First-principles data

Tl2SrMgCl6 in R-3
functional: r²SCAN+rVV10
V/N: 28.1 A^3/atom

AuRh2Ta in P4/mmm
functional: DFT-r2SCAN
bulk modulus B: 258 GPa

ZnAuSr2 in P2_1/m
functional: DFT-r2SCAN
stiffness coefficient c46: -1.3 GPa

Li4Ge5O12 in P-1
functional: DFT-r2SCAN
average atomic basin volume of lithium from Bader analysis: 3.0 Å^3
average atomic basin volume of germanium from Bader analysis: 6.8 Å^3
average atomic basin volume of oxygen from Bader analysis: 13.5 Å^3

Ga2Mn6N in P4/mmm
functional: DFT-r2SCAN
CIE L*: 73
CIE 1976 a* coordinate: 5
color parameter b*: 3
CIELAB chroma C*: 6

CaPd2SnSb in P4/nmm
functional: DFT-r2SCAN
plasma frequency: 5.09 eV
rms electron group velocity at EF: 6.83 ×10⁵ m/s
ρ0λ product: 13.6 ×10⁻¹⁶ Ω m²
minimum unscreened plasma frequency: 4.80 eV
largest intraband plasma frequency: 5.22 eV
ρ × λ (best axis): 12.5 ×10⁻¹⁶ Ω m²

ZrGd4O4Se4 in C2/m
functional: DFT-r2SCAN
closest Zr–O contact distance: 2.05 angstrom
closest Gd–O contact distance: 2.25 angstrom
closest Zr–Se contact distance: 2.72 angstrom
closest Gd–Se contact distance: 3.04 angstrom

Mn2AuS4 in Fd-3m
functional: DFT-r2SCAN
reflectivity (450 nm): 33 %
reflectivity (550 nm): 38 %
reflectivity (633 nm): 32 %
reflectivity (650 nm): 32 %

Nb3SnH2 in Ama2
functional: DFT-r2SCAN
DOS at EF: 0.32 per eV per atom

ScTe in P4/nmm
functional: r²SCAN+rVV10
reflectivity (450 nm): 28 %
reflectivity (550 nm): 21 %
reflectivity (633 nm): 20 %
reflectivity (650 nm): 21 %

MgCa8N4 in I4/m
functional: DFT-r2SCAN
bulk modulus B: 49 GPa

GaSc5S4 in I4/m
functional: DFT-r2SCAN
PDOS(EF) of scandium 3d orbitals per eV per atom of Sc: 0.55
PDOS(EF) of gallium 4s orbitals per eV per atom of Ga: 0.004
PDOS(EF) of gallium 4p orbitals per eV per atom of Ga: 0.22
PDOS(EF) of sulfur 3p orbitals per eV per atom of S: 0.053